{"compound": "one Cu adatom on 0.25 ML N/Co(0001)", "method": "RPBE", "remark": "the added element's arrangement is assumed", "d(ad–Co), shortest, most stable site [Å]": 2.44, "height above the topmost atom of the clean surface at the most stable adsorption site [Å]": 1.03, "Bader charge at the preferred adsorption site [e]": 0.19, "adatom local spin magnetic moment, magnitude, by Hirshfeld analysis at the energetically most favorable site [Bohr magnetons]": 0.04}